DFT results

1. amorphous In-Ga-O with In:Ga = 2:1, O atom (neighbours Ga at 1.83 Å (which has 5 O), In at 2.03 Å (5 O), In at 2.14 Å (5 O)), defect-free, quenched sample 4, 1 eV broadening, energy scale calibrated to ZnO's measured peak: r²SCAN with a full core hole (remark: not checked against measurements; a learned potential made the glass) O K-edge absorption cross section at the 1st of 4 peaks 0.82 Mb, O K-edge absorption cross section at the 2nd of 4 peaks 0.93 Mb, σ_abs at the 3rd of 4 O K-edge peaks 0.73 Mb, O K-edge absorption cross section at the 4th of 4 peaks 0.36 Mb